Compound  System  Functional  On-site force constant of Al (softest direction) [eV/Å²]  On-site force constant of Al (intermediate direction) [eV/Å²]  On-site force constant of Al (stiffest direction) [eV/Å²]
4H-silicon carbide  Al_Si defect, 4H polytype, -1 charge state at the silicon h site  DFT-r2SCAN  20.0  20.7  20.7